{"compound": "CuPt-ordered InSb0.5As0.5", "method": "PBEsol, Reuss's bound at 300 K", "PBEsol Reuss bulk modulus KR at 300 K [GPa]": 47}
{"compound": "Be3ThLa2Si3", "space_group": "#193", "method": "PBEsol, Reuss's bound at 300 K", "PBEsol Reuss bulk modulus KR at 300 K [GPa]": 91.3}